Calculated properties

ZrSi2-type HfGe2, -0.5% biaxial strain in the (001) plane | r2SCAN meta-GGA | density of states within about 0.2 eV of the Fermi level 0.259 states/eV per atom | energy relative to the unstrained cell 0.644 meV/atom | mean in-plane stress, positive in tension -1.117 GPa
Fe2CoPd (No. 99), on the lattice of Fe2CoNi | DFT (PBEsol) | mean distance to the nearest neighbour 2.398 Å | mean distance from the Pd site to its 14 nearest neighbours 2.636 Å
FeTaSe4 (No. 187), spins ferromagnetic | vdW-DF-cx | magnetic moment 0.29 μB/atom
Rb5Fe3O6 (I-42d) | PBE+U | magnetic moment 0.21 μB/atom
InS (No. 140), -0.75% uniaxial strain along [110] | DFT-LDA | energy relative to the unstrained cell 0.183 meV/atom | uniaxial stress, positive in tension -0.294 GPa
Mo2SSe2Te (No. 156), +0.5% biaxial strain in the (0001) plane | DFT-LDA | energy relative to the unstrained cell 0.713 meV/atom | mean in-plane stress, positive in tension 1.128 GPa
SnSiC2 (No. 160), +2.4% biaxial strain in the (0001) plane, other dimensions held | PET-OMAD-S (machine-learned potential) (remark: without LO-TO splitting) | highest zone-center phonon 759 cm-1
MgHgF4 (No. 65) | DFT-LDA (remark: doubtful) | hole mass (harmonic mean over directions) 1.597 m_e